We ran PET-MAD-S 1.6 (machine-learned potential) on a PtPd5(010) slab (C2/m) (12.4 Å thick) and found that its surface energy is 1.81 J/m².
When a neutral H interstitial in SrGe2O5 (P-1) (48-atom cell, from the pure elements) is calculated with DFT (r2SCAN), the formation energy is 1.76 eV.
When a Tl2MnSnCl6(10-10) slab (R-3) (8.6 Å thick) is calculated with hybrid DFT (HSE06) (remark: not the ground state; doubtful: it includes the strain energy of another functional's geometry), the surface energy is 0.06 J/m².
We ran DFT (r2SCAN) on a HfPtNiZn(100) slab (I-4m2) (4.0 Å thick) and found that its surface energy is 1.92 J/m².
We ran DFT-PBEsol on Mg2CdZn2S5 (I-4m2) and found that its bulk modulus is 66 GPa.
We ran PBEsol+DMFT on TiCrN (P4/nmm) and found that its largest lasting moment of a d shell in the paramagnet is 0.219 μB and its largest instantaneous moment of a d shell is 1.950 μB.
When KCr3S5 (C2/m) is calculated with PBEsol+U (remark: not the ground state), the largest spin moment on one atom is 3.281 μB.
We ran DFT (r2SCAN) on Bi substituting for Cd (site 1 of 2) in Cd4SnSe5 (C2/m) (1 in 12) and found that its density of states within about 0.4 eV of the Fermi level is 0.090 states/eV per atom.